{"compound": "SrAg9Zn3", "space_group": "C2/m", "system": "neutral Zn vacancy (10-fold site), 26-atom cell, from the pure elements", "method": "r2SCAN meta-GGA", "energy of formation [eV]": 0.96}